Computed values

In4S5 (C2/m) / r²SCAN+rVV10 / optical transmission window width above the lowest-energy plasmon 0.77 eV / width of the photon-energy range with indefinite permittivity 0.00 eV / chroma √(a*² + b*²) 22 / L* value 43 / red–green coordinate a* 3 / b* -22
chalcopyrite zinc silicon nitride / hybrid DFT (HSE06) / average volume per atom 10.2 Å³ per atom